Within HSE06, a Fe_La center in hexagonal La2O3 (P-3m1, no. 164) (charge 0, spin 5/2, about C3v symmetry, nucleus: Fe with 4 O at 1.90 to 1.93 Å, part of the defect and with the most spin) (remark: transition-metal guests' couplings missed their lab check; the orbital term is left out, and may be large) is found to have an isotropic ⁵⁷Fe hyperfine coupling a of -16.1 MHz and an axial ⁵⁷Fe hyperfine coupling b (A∥ = a + 2b) of -0.02 MHz.

A Fe_Zr center in m-ZrO2 (charge -2, spin 2, about C1 symmetry, nucleus: Fe with 6 O at 2.09 to 2.34 Å, part of the defect and with the most spin) was studied in DD-PBE0 on HSE06 geometries (remark: transition-metal guests' couplings missed their lab check; the orbital term is left out, and may be large), where its isotropic ⁵⁷Fe hyperfine coupling a equals -21.7 MHz and its axial ⁵⁷Fe hyperfine coupling b (A∥ = a + 2b) equals 5.75 MHz.

Within HSE06, Fe on Ga's site next to S on O's site in β-Ga2O3 (C2/m) (charge 0, spin 5/2, on the O site with 3 Ga at a mean 1.91 Å and the Ga site with 6 O at a mean 2.00 Å, about C1 symmetry, nucleus: Fe with 5 O at 1.94 to 2.15 Å and 1 S at 2.31 Å, part of the defect and with the most spin) (remark: transition-metal guests' couplings missed their lab check; the orbital term is left out, and may be large) is found to have an isotropic ⁵⁷Fe hyperfine coupling a of -20.0 MHz and an axial ⁵⁷Fe hyperfine coupling b (A∥ = a + 2b) of -0.38 MHz.